{"formula": "MgZnCdO3", "sg": "Cm", "xc": "PBE+D3", "orientationally averaged effective hole mass (harmonic average) [m_0]": 0.607, "enthalpy of mixing ΔH_mix from the Cm end members MgZn₂O₃ and MgCd₂O₃ [meV atom⁻¹]": 0.019}
{"formula": "YLaGeI₂", "sg": "R3m", "xc": "PBE+D3(BJ)", "remark": "doubtful: the gap is so narrow that the bands may be inverted", "orientationally averaged effective hole mass (harmonic average) [m_0]": 0.599}
{"formula": "tetragonal perovskite SnSrO₃", "xc": "GGA-PBEsol", "remark": "doubtful", "orientationally averaged effective hole mass (harmonic average) [m_0]": 1.910}
{"formula": "HfCl₄", "sg": "P2/c", "xc": "LDA", "remark": "doubtful", "orientationally averaged effective hole mass (harmonic average) [m_0]": 1.129}
{"formula": "In2Te5", "sg": "Cmc21", "xc": "LDA", "remark": "doubtful", "orientationally averaged effective hole mass (harmonic average) [m_0]": 0.299}
{"formula": "HfSSe", "sg": "P3m1", "case": "two-dimensional crystal, 3-layer stack", "xc": "PBE+D3(BJ)", "orientationally averaged effective hole mass (harmonic average) [m_0]": 0.212}
{"formula": "HgMg₃Cd₄S₄Se₄", "sg": "P3m1", "xc": "GGA-PBEsol", "orientationally averaged effective hole mass (harmonic average) [m_0]": 0.355, "enthalpy of mixing ΔH_mix from the P3m1 end members CdMgSSe and CdHgSSe [meV atom⁻¹]": 1.167}
{"formula": "GaTlTeSe", "sg": "Ima2", "xc": "r²SCAN", "orientationally averaged effective hole mass (harmonic average) [m_0]": 0.574, "ω_max(Γ) of the simulation cell [cm^-1]": 254.4, "enthalpy of mixing ΔH_mix from the I4/mcm end members TlGaTe₂ and TlGaSe₂ [meV atom⁻¹]": 13.23}